Calculated properties

gallium aluminum phosphide Ga3AlP4 (space group P-43m, #215), interstitial boron (B_i), ordered alloy
functional: HSE
nearest-neighbour B–P distance, charge state +3: 1.97 angstrom
nearest-neighbour B–P distance, charge state +1: 1.88 angstrom
nearest-neighbour B–P distance, charge state -1: 1.82 angstrom

gallium aluminum phosphide GaAl3P4 (space group P-43m, #215), interstitial boron (B_i), ordered alloy
functional: HSE
nearest-neighbour B–P distance, charge state +3: 1.97 angstrom
nearest-neighbour B–P distance, charge state +1: 1.89 angstrom
nearest-neighbour B–P distance, charge state 0: 1.89 angstrom
nearest-neighbour B–P distance, charge state -1: 1.83 angstrom